Simulation summary

## initially bare Al(110), after adsorbing 8.9 Br per nm², reaction Br(g) → Br(surface), 0.90 nm² cell
r2SCAN+rVV10 results
remark: this method missed its lab check; a rebuilt layer, which a real surface needn't reach
mean reaction energy (from zero up to this coverage): -3.24 eV

## (100)-(2×1) Si0.5Ge0.5 with a single Cl on each dimer atom, after trading 1.6 Cl per nm² for F, reaction Cl(surface) + HF(g) → F(surface) + HCl(g), cell area 1.23 nm²
RPBE//r2SCAN+rVV10 results
remark: r2SCAN+rVV10 missed its lab check on metals; one random arrangement of the alloy
mean reaction energy (from zero up to this coverage): -0.25 eV
mean reaction energy (from 0.8 per nm² up to this coverage): -0.24 eV

## dimer-reconstructed Si(100)-(2×1) surface, each dimer atom capped by one H, after uptake of 3.4 HF nm⁻², reaction HF(g) → HF(surface, split or whole), cell area 1.18 nm²
rev-vdW-DF2//r2SCAN+rVV10 results
remark: r2SCAN+rVV10 missed its lab check on metals; a rebuilt layer, which a real surface needn't reach
mean reaction energy (from zero up to this coverage): -1.24 eV
mean reaction energy (from 2.5 per nm² up to this coverage): -1.27 eV

## F-adsorbed Cu(110) (θ = 22.3 F/nm², initially adsorbate-free surface), reaction 1/2 F2(g) → F(surface), cell area 0.72 nm²
RPBE//r2SCAN+rVV10 results
remark: r2SCAN+rVV10 missed its lab check; a rebuilt layer, which a real surface needn't reach
mean reaction energy (from zero up to this coverage): -2.21 eV
mean reaction energy (from 16.7 per nm² up to this coverage): -1.82 eV

## rearranged form of fluorinated monoclinic HfO2(-111), with F, after replacing 3.1 O per nm² by 2 F each, reaction O(surface) + F2(g) → 2 F(surface) + 1/2 O2(g), 1.31 nm² cell
HSE06//r2SCAN+rVV10 results
remark: not checked against measurements; a rebuilt layer, which a real surface needn't reach
mean reaction energy (from zero up to this coverage): -4.42 eV

## β-phase Si3N4(0001) with 6.0 nm⁻² NH2 and 6.0 nm⁻² NH, with 0.7 nm⁻² NH2 exchanged for Cl, reaction NH2(surface) + HCl(g) → Cl(surface) + NH3(g), cell area 1.50 nm²
r2SCAN+rVV10 results
remark: not checked against measurements
mean reaction energy (from zero up to this coverage): -0.45 eV

## AlN(10-10), with one NH2 on each top Al and one H on each top N, after replacing 6.5 NH2 per nm² by Cl, reaction NH2(surface) + 1/2 Cl2(g) → Cl(surface) + 1/2 N2(g) + H2(g), cell area 0.93 nm²
r2SCAN+rVV10 results
remark: not checked against measurements
mean reaction energy (from zero up to this coverage): -0.77 eV

## bare InP(110) following chlorine adsorption, 8.2 × 10¹⁴ cm⁻² Cl added, reaction HCl(g) → Cl(surface) + 1/2 H2(g), cell area 1.47 nm²
r2SCAN+rVV10 results
remark: this method missed its lab check on metals; a rebuilt layer, which a real surface needn't reach
mean reaction energy (from zero up to this coverage): -0.85 eV